Calculated properties

r²SCAN run on Cu3Hf on amorphous HfO2 (remark: a learned potential made the glass) finished: vacuum WF of the gate electrode with the dielectric removed = 3.851 eV, unrelaxed Wad = 2.344 J m⁻²
a dielectric-dependent hybrid+SOC run on SrZrO3/PbSnO3 heterostructure grown on PbSnO3(001) finished: valence band discontinuity ΔEv (positive if higher in SrZrO3) = -1.044 eV, calculated band gap of SrZrO3 = 5.913 eV, calculated band gap of PbSnO3 = 3.003 eV
r2SCAN+rVV10 run on single-layer BiOBr contacted by MoSi2(110) finished: work per unit area to rigidly separate the interface = 0.566 J m⁻², interfacial spacing = 2.944 angstrom, work function Φ of the contact = 4.184 eV, ΔE_vac on adding the sheet = 0.067 eV
r2SCAN+rVV10 run on bcc W(110) with a c-BN(110) overlayer (remark: this method missed its lab check) finished: static dielectric constant ε⊥ of the film perpendicular to its plane = 7.13
r²SCAN run on crystalline NbVC2 on amorphous ZrO2 with 7 O/nm² between them (remark: a learned potential made the glass; this method failed its lab check) finished: effective work function (EWF) = 4.102 eV
r2SCAN+rVV10 run on RbYS2(10-14) with a FeB(110) overlayer (remark: this method failed a lab check: work of separation) finished: work of separation = 1.16 J m⁻²
r2SCAN+rVV10 with HSE06 band edges run on YAlO3(100) deposited on Li2Se(110) finished: valence band discontinuity ΔEv (positive if higher in YAlO3) = -2.96 eV, conduction band discontinuity ΔEc (positive if higher in YAlO3) = 0.72 eV
r²SCAN run on InGaAs2(001) covered by IrSi finished: specific interface energy γi = 1.29 J m⁻²
r2SCAN+rVV10 with HSE06 band edges run on ZnSe(110) deposited on CuAlSe2(110) (remark: this method missed its lab check) finished: conduction band discontinuity ΔEc (positive if higher in ZnSe) = -0.45 eV
r2SCAN with hybrid band edges run on Nb0.9Zr0.1O2.45/GaN heterojunction (remark: a learned potential made the glass) finished: valence band discontinuity ΔEv (positive if higher in GaN) = 1.379 eV
r²SCAN run on Si(100) covered by ZrSi2, with Ag segregation finished: specific interface energy γi = 1.13 J m⁻²
r2SCAN+rVV10 with HSE06 band edges run on Cu2WS4(001) deposited on BaSnF6(10-10) finished: valence band discontinuity ΔEv (positive if higher in Cu2WS4) = 4.59 eV, conduction band discontinuity ΔEc (positive if higher in Cu2WS4) = -0.86 eV